We ran ωB97M-V//ωB97X-D3(BJ) on the gas-phase abstraction Hf(CH3O)4 + F → Hf(CH3O)3(HCHO) + HF (remark: this method missed its lab check on transition metals' reaction enthalpies) and found that its enthalpy of reaction at 298 K is -168.4 kJ/mol, its Gibbs free energy change for the reaction at 100 °C and 1 bar is -188.2 kJ/mol, its Gibbs free energy change for the reaction at 200 °C and 1 bar is -193.9 kJ/mol, its Gibbs free energy change for the reaction at 300 °C and 1 bar is -199.8 kJ/mol and its Gibbs free energy change for the reaction at 400 °C and 1 bar is -205.9 kJ/mol.
We ran RPBE//rev-vdW-DF2 on the elementary step H2* + O* → OH* + H* on RuAl(110) with mixed Al/Ru termination (remark: DFT didn't follow the whole path) and found that its energy barrier measured from the isolated adsorbed reactants is 1.37 eV.
When the removal of one surface atom as H2O(g) on pristine Cu2O(111) after adsorption of 4.8 HCl/nm² (in-plane supercell area: 1.24 nm2) is calculated with rev-vdW-DF2//r2SCAN+rVV10 (remark: not checked against measurements; a rebuilt layer, which a real surface needn't reach; an upper bound), the lowest removal energy found among the sites, with any ligands supplied by the surface is 0.79 eV.
When adsorbed SiHCl2 on tetragonal WSi2(112) (Si termination, 6.4 Br/nm² preadsorbed) (periodic surface cell of 1.24 square nanometres) is calculated with RPBE//rev-vdW-DF2 (remark: the same calculation in rev-vdW-DF2 missed its lab check on clean surfaces; the surface itself rearranges; the layer rearranges into a higher form than its reference, and a lower one may exist; an adsorbed state may be short-lived; the layer has a lower arrangement that the search missed), the ΔΔE_ads vs. clean surface (positive = weaker binding) is 1.90 eV.
When a Zn atom (in C2H5OZn; bonded to O, and to 2 O of the surface) of the adsorbed product of the step O-ZnEt* + H2O2 → O-Zn(OEt)* + H2O (earlier: ZnEt2 binds at O-H and loses Et as C2H6) on hydroxylated wurtzite ZnO(0001) (5.6 bridging OH/nm²) (areal coverage of 0.92 per square nanometer) is calculated with PBEsol ΔSCF on r2SCAN+rVV10 geometries (remark: its lab check passed, but had no case like this; the slab has an unscreened polarization field; the slab's own field lowers the top's lines by roughly 0.2 eV against the substrate's; the product may have lower forms), the Zn 2p3/2 core-level shift with respect to the substrate line is 0.37 eV.
When a regular Si-N bond near the nitrided SiO2/4H-SiC interface on the polar faces (1.2 Å into the 4H-SiC from interface 2, the C face, (000-1), of 4H-SiC against nitrided SiO2, total charge 0, reaction: among the atoms of Si-N + H2O, a step that breaks O-H and forms N-H and Si-O) is calculated with HSE06 (remark: one path at one site in one model; not checked against measurements), the reaction energy is 0.10 eV.
When CHOH* → CH* + OH* on the Sc/Si-terminated ScSi(010) surface (lattice parameters c < a < b) is calculated with harmonic transition-state theory on optB88-vdW//rev-vdW-DF2 (remark: the same calculation in rev-vdW-DF2 missed its lab check on barriers), the base-10 logarithm of the forward reaction rate constant in s⁻¹ at 200 °C is 12.5, the base-10 logarithm of the forward reaction rate constant in s⁻¹ at 300 °C is 12.6, the base-10 logarithm of the forward reaction rate constant in s⁻¹ at 400 °C is 12.7 and the log₁₀(k_−1/s⁻¹), reverse step, per site with θ = 1 for each reacting adsorbate, T = 300 °C is -7.5.
When an O atom (bonded to 1 In and 2 Ga; 2.78 Å from the defect) at interstitial H (charge +1; as a hydroxyl; nearest metals Zn at 2.2 Å, Zn at 2.6 Å, Ga at 2.7 Å, Ga at 2.8 Å and In at 2.9 Å) in In-Ga-Zn oxide (amorphous, 1:2:1 metal atomic ratio) is calculated with HSE06 on r2SCAN geometries (remark: such values missed their lab check; a learned potential made the glass), the ¹⁷O quadrupole coupling C_Q (eQV_zz/h) is 5.50 MHz.
When Co diffusion along the coincidence interface of Ru(0001) with β-Si3N4(0001) (matched at 25:3 surface cells, rotated by 30°, Si3N4 strained by 2.6% and 2.6%) is calculated with PBEsol (remark: the same calculation in r2SCAN missed its lab check; an idealized interface), the Arrhenius activation energy for diffusion along [2-1-10], including any point-defect formation term is 3.32 eV, the Arrhenius activation energy for diffusion along [01-10], including any point-defect formation term is 3.32 eV, the activation energy in the easiest direction minus the bulk value is -1.87 eV and the effective boundary activation energy with segregation, Q_gb + E_seg, minus the bulk activation energy (lowest-Q direction) is -2.68 eV.
We ran rev-vdW-DF2 on N2 adsorbate on Ru(0001) with a preadsorbed Me-amd density of 3.1 nm⁻² (1.59 nm² cell, Me-amd: N,N'-dimethylacetamidinate) and found that its sum of net atomic Bader charges over the adsorbate is -0.42 e, its work-function difference between the surface with and without the adsorbate is 0.04 eV and its largest harmonic frequency of the adsorbed species is 1991 cm⁻¹.
We ran DD-PBE0 on self-trapped holes (a peroxide at charge +2) in amorphous In-Ga oxide (In:Ga = 1:5) (on atoms close to (within a few Å) an O site at the valence band edge, originally O–Ga = 1.77 Å, 1.78 Å) (remark: a learned potential made the glass; not checked against measurements, and a related check on crystals missed; a single hole may be bound too weakly; one site in one model) and found that its effective Hubbard correlation energy U of the defect is -0.55 eV.
When the aqueous cleavage of the Sn-O bond of Sn(OH)3-OGa(OH)2(H2O) (a cluster model of an oxide of In, Ga, Zn or Sn, such as IGZO or ITO) by oxalic acid (3 further explicit waters, etchant at 1 mol/L, a path on which the metal first binds the new group) is calculated with ωB97M-V/SMD//B3LYP-D4 (remark: this method missed its lab check; rough, as its top isn't a saddle; the metal has fewer neighbors than in many solids, so may react far more easily than its film; the metal may hold too few waters; ωB97M-V's barriers on metals are below measured ones; forms with a further bridge, which can be much lower, were left out), the gas-phase electronic contribution to ΔG‡ at 25 °C is -58.0 kJ/mol, the contribution of implicit solvation to the free energy of activation at 25 °C is 108.4 kJ/mol, the zero-point vibrational energy (ZPVE) contribution to the Gibbs energy of activation at 25 °C is 2.2 kJ/mol and the entropic contribution (−TΔS‡) to the Gibbs free energy of activation at 25 °C is 3.9 kJ/mol.
We ran harmonic transition-state theory on optB88-vdW//rev-vdW-DF2 on (CH3)2NNH2* dissociating to CH3N(CH2)NH2* + H* on Rh(111) at 2.5 Me-amd/nm² (1.57 nm² cell, Me-amd: N,N'-dimethylacetamidinate) (remark: the same calculation in rev-vdW-DF2 missed its lab check on clean surfaces' barriers; any barrier to entering the layer is left out; may be too fast, as any rise to the separated fragments isn't counted) and found that its common logarithm of the reaction probability per surface collision from the gas phase at 300 °C, layer blocking not included is -1.4.
When the ligand transfer F* + CH3COCl → Cl* + CH3COF, which hands Cl to a top Al atom (originally bonded to 3 O and 3 F) on fluorine-passivated α-Al2O3(0001) with 15.3 fluorine atoms per nm² (in-plane supercell area: 1.37 nm2) is calculated with HSE06-D3(BJ)//r2SCAN+rVV10 (remark: not checked against measurements), the adsorption energy of the unreacted molecule (negative = exothermic) is -0.33 eV and the E_rxn for the most stable form of the surface found, isolated reactants to isolated products is 0.79 eV.
When Zn dopant on the Ga sublattice at the P-core Lomer dislocation (pure edge) in gallium(III) phosphide [F-43m, cubic] (Burgers vector 1/2⟨110⟩, line along ⟨110⟩, glide plane (001), core structure: 5/7 ring, one defect per 15.4 Å of line) is calculated with r2SCAN (remark: this method missed its lab check in Si; includes the potential of a charged line, which depends on the cell; the crystal between the cell's cores is strongly sheared), the defect–dislocation interaction energy at defect charge q = -1, with attraction counted as positive is 0.77 eV.
When C on N's site next to C on N's site in Si2N2O [Cmc21] (charge 0, spin 1, about C1 symmetry) is calculated with PBEsol on HSE06 geometries, the total carbon spin population is 1.52 electrons, the total nitrogen spin population is 0.19 electrons, the total oxygen spin population is 0.16 electrons and the total silicon spin population is 0.14 electrons.
We ran r2SCAN on a Zn atom (bonded to 4 O; 2.43 Å from the defect) at interstitial H (charge +1; as a hydroxyl; nearest metals Zn at 2.4 Å, Ga at 2.5 Å, Zn at 2.6 Å, Zn at 2.6 Å and Zn at 2.8 Å) in amorphous Ga-Zn-O with Ga:Zn = 1:5 (remark: such values missed their lab check; a learned potential made the glass; includes a lasting rearrangement of the glass) and found that its C_Q (e²qQ/h) of ⁶⁷Zn is -23.2 MHz and its asymmetry parameter η of the electric field gradient tensor is 0.69.
When the breaking of the Si–H bond in SiH2(OH)-H by aqueous HF2⁻ (3 additional explicit water molecules, 1 M etchant, associative mechanism) is calculated with LC-ωPBE-D3(BJ)/SMD//B3LYP-D4 (remark: this method missed its lab check), the Gibbs free energy of the reactant complex relative to the separated reactants at 25 °C is 21.2 kJ/mol, the relative Gibbs energy of TS1 (Si-F formation, 25 °C, separated reactants taken as zero) is 44.3 kJ/mol, the ΔG(INT) vs. separated reactants (adduct, 25 °C) is 31.1 kJ/mol, the relative Gibbs energy of TS2 (Si-H cleavage and H transfer, 25 °C, separated reactants = 0) is 61.4 kJ/mol and the Gibbs free energy of the product complex relative to the separated reactants at 25 °C is -81.7 kJ/mol.
We ran rev-vdW-DF2 with HSE06 band edges on Sc on Al's site in GaAlSb2 [P-4m2] (an ordered alloy, with the pure elements as reservoirs) (remark: not checked against measurements) and found that its defect formation enthalpy with the Fermi energy at midgap is 0.07 eV and its most stable charge state with the Fermi level at midgap is 0.00 e.
When Ca-substituted wurtzite ZnS (33.3% cation-site substitution) (cell and ions relaxed to zero stress, single Zn32Ca16S48 SQS cell) is calculated with r2SCAN+rVV10, the mean Bader net atomic charge on zinc is 0.96 e, the mean Bader net atomic charge on calcium is 1.51 e and the mean Bader net atomic charge on sulfur is -1.14 e.
We ran HSE06 ΔSCF on r2SCAN+rVV10 geometries on a C atom (in a molecule with no bond to the surface; bonded to H, 2 C and Zr; one of 5 alike) of intact adsorbed ZrCp(NMe2)3 on β-Si3N4(0001) with 6.0 NH2 and 6.0 NH per nm² (coverage 0.67 per nm²) (remark: its lab check passed, but had no case like this) and found that its C 1s BE (vs. E_vac of the adsorbate-free surface, one-point calibration to experiment) is 289.40 eV.
When the B_Al–Sc_Al complex in wurtzite aluminum nitride [P63mc, hexagonal] (charge -1, spin 1/2, about C1 symmetry, nucleus: Al with 4 N at 1.82 to 1.90 Å, 3.25 Å from the atom with the most spin) is calculated with HSE06 (remark: the isotropic part lacks core polarization), the isotropic ²⁷Al HFCC is 55.2 MHz and the ²⁷Al dipolar hyperfine coupling b (A_∥ = a_iso + 2b) is 2.02 MHz.
When the reaction Ir(C2H4)2(Cp)* + O* → Ir(cyclo[CCHCHCHCH])(C2H4)2* + OH* on Ir(100) is calculated with rev-vdW-DF2 (remark: this method puts whole depositions too far uphill; an adsorbate's ring lies on the surface, and has nearly left its metal), the ΔE of reaction with adsorbates at infinite separation is -3.51 eV.
We ran r2SCAN+rVV10 on Hf- and O-deficient SrHfO3 perovskite (1 V_Hf and 2 V_O in 8 formula units) (most favorable arrangement found, cell and ions relaxed, space group P1, referred to pseudo-cubic axes a ≤ b ≤ c) (remark: this method missed its lab check) and found that its soft-mode wavenumber along c is 246 cm⁻¹ and its soft-mode dielectric strength normalised to the sum over all polar phonons (E ∥ c) is 0.14.
When the aqueous oxidation of the Si-H bond of SiH3-H by peracetic acid with HF (concerted oxidation pathway, 3 extra explicit waters, 1 mol L⁻¹ pre-associated etchant) is calculated with ωB97M-V/SMD//B3LYP-D4 (remark: this method missed its lab check), the Δ‡G at 25 °C (greatest increase from the reactants or any preceding local minimum) is 139.7 kJ/mol and the decadic logarithm of the Eyring–Polanyi rate per bond in s⁻¹ at 25 °C with the pre-formed etchant complex at 1 mol dm⁻³ is -11.7.
We ran HSE06 on Al_Zn in ordered Mg0.125Zn0.875Se [F-43m, cubic] (ordered-alloy host, defect on the 24g position with 4 Se neighbours (mean distance 2.46 Å), pure elements as chemical-potential references, Δμ = 0) (remark: not checked against measurements) and found that its defect formation enthalpy with the Fermi energy at midgap is -0.39 eV, its most stable charge state with the Fermi level at midgap is 1 e and its E_form at the VBM (q = +1) is -1.64 eV.
We ran r2SCAN with half a core hole on an O atom (neighbours Zn at 1.84 Å (which has 3 O), Zn at 1.96 Å (4 O), Zn at 1.96 Å (4 O), Zn at 2.21 Å (5 O)) in amorphous In-Zn oxide (In:Zn = 1:5) (defect-free, quenched sample 6, 1 eV broadening, energy scale calibrated to ZnO's measured peak) (remark: such values missed their lab check; a learned potential made the glass) and found that its O K-edge XANES onset energy at σ = 0.25 Mb is 531.70 eV, its centroid energy of the O K-edge absorption spectrum between 528 and 548 eV is 539.13 eV, its O K-edge XANES peak energy (peak 1 of 2) is 535.6 eV and its O K-edge absorption peak energy (2nd of 2 peaks) is 544.8 eV.
When the reaction W* + 6 CO(g) → W(CO)6(g) at the added W atom (originally bonded to 4 W) on W(110) with an adatom (in-plane supercell area: 1.77 nm2) is calculated with RPBE//r2SCAN+rVV10 (remark: not checked against measurements), the overall reaction energy per atom removed is -5.34 eV.
We ran PW6B95-D3(BJ)//ωB97X-D3(BJ) on SiI3CH3 + HI → SiI4 + CH4 (gas-phase protonolysis) (remark: the same calculation in ωB97M-V missed its lab check on activation energies) and found that its 298 K activation enthalpy for the singlet channel measured from the separated-reactant asymptote is 200.8 kJ/mol.
We ran HSE06 ΔSCF on r2SCAN+rVV10 geometries on an F atom (in a molecule with no bond to the surface; bonded to C; F-C 1.36 Å; one of 2 alike) of intact adsorbed hexafluorobutadiene on amorphous SiO2 surface with OH at an areal density of 4.1 nm⁻² (areal coverage of 0.69 per square nanometer) (remark: not checked against measurements; one small patch, and a learned potential made the glass; the surface is metastable, as it has a lower form) and found that its F 1s CLS relative to the F atom bonded to C in gas-phase C4F6, d(F–C) 1.35 Å is -0.67 eV.
When a C atom (bonded to 3 H and Si; one of 3 alike) of intact adsorbed SiMe3(NH2) on bare (111)-oriented copper surface (areal coverage of 1.14 per square nanometer) is calculated with RPBE ΔSCF on r2SCAN+rVV10 geometries (remark: its lab check passed, but had no case like this; the hole is probably overscreened in this small cell), the BE(C 1s) relative to the Fermi edge with single-line experimental calibration is 284.39 eV.
We ran BEEF-vdW + harmonic transition-state theory on rescaled rev-vdW-DF2 geometries and vibrations on inward diffusion of F at the Co/Si-terminated CoSi2(110) surface (the most weakly bound atom of an adsorbed layer of 4.9 F atoms/nm² (4 per cell), with the others left on the surface, from its most stable site on the surface to that up to 2.15 Å deep) (remark: not checked against measurements) and found that its log₁₀ k (T = 200 °C, k in s⁻¹) is -32.0, its log₁₀ k (T = 300 °C, k in s⁻¹) is -24.2 and its log₁₀ k (T = 400 °C, k in s⁻¹) is -18.8.